The neutral C interstitial in Nb14 Pt1 W1 (space group No. 65) (32-atom supercell) was studied in optB88-vdW, where its density of states within about 0.4 eV of the Fermi level equals 0.920 states/eV per atom.

Within HSE06 hybrid DFT, a (0001)-oriented surface of Au2 Ga2 Sb1 (space group No. 194) (t_film = 6.4 Å) is found to have a work function of 4.23 eV.

Within HSE06 hybrid DFT, a (110)-oriented surface of Al1 Cr1 Hf1 Ru1 (space group No. 216) (t_film = 6.6 Å) is found to have a calculated band gap of 0.00 eV.

Mn1 Ni1 Se3 (space group No. 148) was studied in DFT-LDA (remark: not the ground state), where its net moment equals 0.42 μB/atom.

Within HSE06+D3(BJ), a substitutional Ir impurity at the Si site in orthorhombic SiSe2 (on 1 of 12 sublattice sites) is found to have a calculated gap between filled and empty levels of 1.150 eV, a net spin moment of the cell of 1 μB and a largest spin moment on one atom of 0.450 μB.

A (110)-oriented surface of Mo1 Ta1 (space group No. 99) (t_film = 4.5 Å) was studied in r2SCAN+SOC (remark: doubtful), where its density of states within about 0.2 eV of the Fermi level equals 1.224 states/eV per atom.

Within r2SCAN+rVV10, the (010) surface of W4Ni3 (space group Cm) (5.3 Å film) (remark: doubtful: the cells may differ in a second way, such as a distortion that only some of them made, so their differences needn't come from the stated change) is found to have a work function of 4.37 eV.

Within DFT (PBEsol), a (110)-oriented surface of Ag2 Al1 Sc2 (space group No. 65) (t_film = 4.2 Å) is found to have a surface energy of 1.40 J/m2.